First-principles data

According to r²SCAN+rVV10, a parallel bilayer of H-WTe2 on ZrS2 sliding from AbC AbA to AbC BcB stacking (site order bottom to top, uppercase = anion, coherently strained layers) (remark: not checked against measurements; rough, as the gap is nearly or fully closed) has a change in the electrostatic potential step (vacuum above minus below) of -21.0 mV, a switchable 2D polarization (half the magnitude of the change in the vertical dipole per area) of 0.093 pC/m, an interlayer binding energy (in AbC AbA stacking) of 20.12 meV/Å², a sliding barrier (out of AbC AbA stacking) of 21.02 meV per unit cell, a sliding barrier per area (out of AbC AbA stacking) of 1.869 meV/Å² and a sliding barrier (out of AbC BcB stacking) of 10.14 meV per unit cell.